DFT results

TaPt4Be3 (P4/mmm)
functional: r²SCAN
resistivity times mean free path along worst axis: 19.0 ×10⁻¹⁶ Ω m²